gas-phase dissociative electron attachment e⁻ + iPrCp → C5H4 (SMILES [C]1C=CC=C1) + iPr⁻, parent molecule: isopropylcyclopentadienyl radical by r2SCAN-D4//ωB97X-D3(BJ) (remark: not checked against measurements) → reaction threshold energy from thermochemistry at 0 K 4.41 eV
fluorine-on-oxygen substitutional defect in Ga<sub>2</sub>O<sub>3</sub> (amorphous), O site, host d(O–Ga) = 1.86, 1.94, 2.05, 2.08 Å, E<sub>F</sub> = E<sub>CBM</sub>, μ = ½E(F<sub>2</sub>) and ½E(O<sub>2</sub>) by r2SCAN (remark: a learned potential made the glass; not checked against measurements; one site in one model; the ion has left its site, so it's more like an interstitial near a neutral vacancy) → E^f (q = -1) 0.53 eV
EtNH2 adsorbed on hydroxylated α-Al2O3(0001), with 15.3 bridging OH per nm², coverage 0.73 × 10¹⁴ cm⁻², molecular state by r2SCAN+rVV10 → sum of the net atomic Bader charges over the adsorbate 0.01 e, ΔE<sub>vac</sub> on adsorption -0.14 eV
clean (0001) facet of Ru, reaction [C4H9S]* + Ti(NMe2)4 → NMe2* + [C4H9S]Ti(NMe2)3 (Ti(NMe2)4 = tetrakis(dimethylamido)titanium) at a full inhibitor layer of butanethiol (bound by BuSH → C4H9S* + ½ H2; 5.7 per nm²), at a gas pressure of 10 Pa, in a 1.57 nm² simulation cell by transition-state theory on optB88-vdW//r2SCAN+rVV10 (remark: not checked against measurements; a structure isn't fully relaxed; a surface atom is drawn up, over an unknown barrier; an inhibitor lifts off the surface, over an unknown barrier; from a constrained structure, not a true saddle; its electronic state is in doubt; with estimated vibrations) → lg(k/s⁻¹) for the reaction starting from the adsorbed state, 250 °C -54.7
sinoite (Si<sub>2</sub>ON<sub>2</sub>), As atom occupying a N lattice site by HSE06 → full width at half maximum of the emission band at 300 K for electron capture at charge +1 0.68 eV
neutral Ca atom interacting with a neutral Ir atom in vacuum, ΔE = E<sub>pair</sub> − ΣE_atom, lowest electronic state identified by scalar-relativistic CCSD(T) (remark: not checked against measurements; lacks spin-orbit coupling, which matters here) → interaction energy at a separation of 1 Å 140.5 eV, interaction energy at a separation of 1.1 Å 86.83 eV, interaction energy at a separation of 1.2 Å 53.47 eV, interaction energy at a separation of 1.3 Å 32.28 eV, interaction energy at a separation of 1.4 Å 18.83 eV, interaction energy at a separation of 1.5 Å 10.43 eV
cubic diamond (C), Cu interstitial, BTE-RTA, T = 300 K, q = +1, n<sub>def</sub> = 1e20 cm⁻³, carrier-phonon scattering not included by PBEsol (partly with r2SCAN force constants) + T-matrix and Boltzmann transport (remark: the same calculation in r2SCAN missed its lab check on dopants that give free carriers; may not be converged in the phonon mesh; from a small supercell, whose images affect the defect strongly; rough, as a distortion around the defect is nearly unstable) → frequency below which phonons contribute 50% of κ<sub>L</sub> 11 THz, phonon MFP Λ at κ<sub>cum</sub>/κ<sub>L</sub> = 50% 97 nm
LaF3(0001), ligand transfer F* + SiHCl(CH3)2 → Cl* + SiHF(CH3)2, which hands Cl to a top La atom (originally bonded to 9 F), 1.33 nm² cell by r2SCAN+rVV10 → ΔE<sub>ZPE</sub> for the barrier measured from the adsorbed state 0.00 eV, ΔZPE of the transition state relative to the separated reactants 0.04 eV, change in zero-point energy on adsorption, before reaction 0.04 eV, ΔZPE of reaction (separated reactants → separated products) 0.01 eV
F⁻ + MoHF⁺ ion-pair channel of gas-phase MoHF<sub>2</sub> under electron impact by r2SCAN-D4//ωB97X-D3(BJ) (remark: not checked against measurements) → reaction threshold energy from thermochemistry at 0 K 10.78 eV
an adlayer of SiCl on Cu(111), 0.9 nm² cell by rev-vdW-DF2 (remark: lies above a mixture of thinner and denser layers in rev-vdW-DF2) → work function of the adsorbate-covered surface at 2.2 per nm² 5.31 eV, layer-averaged Bader charge of the adsorbates at a surface density of 2.2 nm⁻² 0.09 e
amorphous phase of In-Ga-Zn-O with 1:3:2 cation stoichiometry, O atom (bonded to 3 Ga and 1 Zn at 1.88 to 2.13 Å), defect-free quenched configuration #4 by HSE06 on r2SCAN geometries (remark: such values missed their lab check; a learned potential made the glass) → ¹⁷O C_Q 3.66 MHz
gas-phase dissociative ionization e⁻ + Zr(MeCp)2Me(OMe) → Zr(MeCp)2Me + OCH3⁺ (rearranged) + 2 e⁻ by r2SCAN-D4//ωB97X-D3(BJ) (remark: not checked against measurements) → reaction threshold energy from thermochemistry at 0 K 11.62 eV
PCl<sub>3</sub>/m-HfO<sub>2</sub>(-111) adsorption system, fluorinated surface with 18.3 fluorine atoms/nm², coverage 0.76 × 10¹⁴ cm⁻², molecular state by r2SCAN+rVV10 (remark: the surface is metastable, as it has a lower form) → sum of the net atomic Bader charges over the adsorbate 0.10 e, ΔE<sub>vac</sub> on adsorption -0.29 eV
neutral P atom interacting with a neutral Xe atom in vacuum, ΔE = E<sub>pair</sub> − ΣE_atom, lowest electronic state identified by scalar-relativistic ωB97M-V (remark: not checked against measurements) → interaction energy at a separation of 3.25 Å 0.152 eV, interaction energy at a separation of 3.5 Å 0.047 eV, interaction energy at a separation of 3.75 Å 0.003 eV
process H<sub>2</sub>O<sub>2</sub> + Ge(OH)<sub>3</sub>(OGeF<sub>2</sub>(OH)) → GeF<sub>2</sub>(OH)(OOH) + Ge(OH)<sub>4</sub> in the aqueous phase, in pure water, 1 M undissociated molecules, continuum solvation only by LC-ωPBE-D3(BJ)/SMD//B3LYP-D4 (remark: checked against only a few measurements) → change in Gibbs energy on reaction at 25 °C 27.6 kJ/mol
Hf/N-terminated HfN(100) with adsorbed Hf(NH)I by rev-vdW-DF2 (remark: the program warned about an electronic state) → Bader net charge Q<sub>ads</sub> -0.57 e, ΔΦ<sub>ads</sub> at an area of 1.03 nm² per adsorbate 0.57 eV, highest harmonic vibrational frequency of the adsorbate 3443 1/cm
Si4O5N2 on Si(001), model's only Si atom bonded to four N in the amorphous Si4O5N2 in a stack by PBEsol on HSE06 geometries (remark: atoms' shifts narrowly missed their lab check; one small model of the interface; the frozen core made Si's shifts 12% too large in test molecules; includes this model's interface dipole) → initial-state Si 2p binding-energy shift (relative to the mean line inside the Si) 1.46 eV
freestanding (10-10)-oriented film of wurtzite AlN (P63mc, 3 cation layers thick), clean slab by r2SCAN+rVV10 (remark: not checked against measurements; it may have no barrier to the lower form; only metastable) → surface stress f along the 3.10 Å cell axis (f > 0 for tension) -2.88 N/m, surface stress in the in-plane direction orthogonal to the 3.10 Å edge of the surface cell (positive values tensile) -1.23 N/m, absolute value of the shear surface stress τ<sub>xy</sub> with x parallel to the 3.10 Å lattice vector 0.00 N/m
rhombohedral ZnInGaO<sub>4</sub> (R3m), H interstitial, ordered host, defect in charge state +1 by HSE06 (remark: its small supercell probably lowers the symmetry; rough, as an atom is too loosely held to be harmonic) → on-site IFC of H (softest axis) 1.8 eV/Å², H self-force constant in the principal direction of intermediate stiffness 1.8 eV/Å², on-site force constant of H along the stiffest direction 50.4 eV/Å²
uncovered (111) face of iridium, Cl atom (bonded to 3 Ir of the surface) of reacted SiMe3Cl (split into C3H9Si (on Ir) and Cl (on Ir)), adsorbed at a surface density of 0.98 × 10¹⁴ per cm² by RPBE ΔSCF on r2SCAN+rVV10 geometries (remark: not checked against measurements; other products may be lower) → core-level Cl 2p3/2 binding-energy shift (relative to Cl bonded to Si in gaseous SiMe3Cl, after adding the adsorbate-free surface's work function) -1.05 eV
amorphous phase of In-Ga-Zn-O with 1:1:2 cation stoichiometry, Zn atom (bonded to 4 O; 2.80 Å from the defect) at an O vacancy holding two H (charge +2; as one H on metal and a hydroxyl; the missing O was bonded to 1 In, 1 Ga and 2 Zn; nearest metals In at 2.0 Å, Zn at 2.2 Å, Zn at 2.4 Å, Ga at 2.6 Å and Zn at 3.5 Å) by LAK on r2SCAN geometries (remark: such values missed their lab check; a learned potential made the glass; includes a lasting rearrangement of the glass) → nuclear quadrupole coupling constant C_Q of ⁶⁷Zn 10.1 MHz
organosilicate glass (SiCOH) with CH3/Si = 1/3 (Si<sub>30</sub>C<sub>10</sub>O<sub>55</sub>H<sub>30</sub> model), reaction Si-CH3 + HCl → Si-Cl + CH4 of one molecule with one Si-CH3 bond, one bond chosen as representative, 1.83 Å long, coordination 3 O + 1 C at the attacked Si and 3 H + 1 Si at the leaving C, angles to the bond at that C 109°, 111°, 112° by PBE0-D3(BJ) on r2SCAN+rVV10 geometries (remark: not checked against measurements; the glass is a bond-switching model) → energy of the pre-reaction complex relative to the gas-phase molecule and the bare glass -0.23 eV
tetragonal P4mm KNbO<sub>3</sub>(001) ferroelectric capacitor with Rh(001) electrodes under short-circuit boundary conditions, 17 cation planes thick, ending in NbO2, fcc Rh strained to fit the film, abrupt single-domain model by r2SCAN+rVV10 (remark: not checked against measurements; carriers spilled into the film in r2SCAN+rVV10, so barriers and fields reflect a pinned band edge, not the interface) → OOP polarization at E = 0 for the atomic configuration at the center of the film 28.5 μC/cm2
an extra Na atom in amorphous silicon oxycarbide with 9% C and no H, charge +1, mean over cells by r2SCAN (remark: the glass is a bond-switching model) → Bader charge on the sodium (Na) atom before migration 0.92 e, M<sub>tot</sub> at the migration IS 0 Bohr magnetons, first-neighbor distance of Na at the starting point of the migration path 2.41 Å, strain energy of the amorphous host at the initial state of the hop 0.30 eV